initially bare Mo(100), then modified (added S: 1.3 per nm²), recoil ejection of S from the surface, kick along the outward normal to the S atom, which has 5 S-Mo bonds to the surface and is outermost, 0.79 nm² cell at 0 K, one trajectory after a recoil of 7.391 eV
functional: r²SCAN molecular dynamics
E⊥(S) at t = 8.2 fs: 6.42 eV
E⊥(S) at t = 17.5 fs: 4.47 eV
E⊥(S) at t = 26.94 fs: 2.87 eV
E⊥(S) at t = 41.97 fs: 1.46 eV
E⊥(S) at t = 62.26 fs: 0.88 eV
E⊥(S) at t = 87.19 fs: 0.57 eV